Crystal	Method	Remark	Ti-C distance in the transition state (breaking bond) [Å]	Net Bader charge on the adsorbate in the transition state [e]	Zero-point correction to the forward barrier [eV]
reaction Ti(cyclo[CCHCHCHCHCH])(C6H6)* → Ti(C6H6)* + cyclo[CCHCHCHCHCH]* on Si-terminated TiSi(210) (axes b < c < a)	rev-vdW-DF2	the saddle has no imaginary mode on a rigid slab	3.23	-0.83	0.02